{"compound": "HfNb5C6", "space_group": "C2/m, No. 12", "method": "DFT (r2SCAN)", "principal component of the electric field gradient at the hafnium site [×10²¹ V/m²]": -1.43, "η of the EFG at Hf": 0.08, "magnitude of the Hf quadrupole coupling constant [MHz]": 116, "highest zero-field quadrupole resonance frequency of the Hf nuclei [MHz]": 24.9}
{"compound": "Hf6P2S", "space_group": "C2/m, No. 12", "method": "DFT (r2SCAN)", "principal component of the electric field gradient at the phosphorus site [×10²¹ V/m²]": -2.22, "η of the EFG at P": 0.42, "principal component of the electric field gradient at the sulfur site [×10²¹ V/m²]": -1.84, "η of the EFG at S": 0.53, "magnitude of the S quadrupole coupling constant [MHz]": 3.09, "highest zero-field quadrupole resonance frequency of the S nuclei [MHz]": 1.62}